Formula  System  Functional  Remark  ¹⁷O quadrupole coupling constant (C_Q) [MHz]  Asymmetry parameter η of the electric field gradient tensor
glassy InGaZnO4  O atom (bonded to 2 Ga and 1 Zn; 3.84 Å from the defect) at interstitial H (charge -1; as a hydroxyl; nearest metals Zn at 2.3 Å, Zn at 2.5 Å, Zn at 2.6 Å, In at 2.7 Å and Ga at 3.3 Å)  r2SCAN  such values missed their lab check; a learned potential made the glass; it may ionize in a larger cell; metals trap two of the electrons, and in HSE06 such forms are almost never as stable as charge +1  5.64  0.46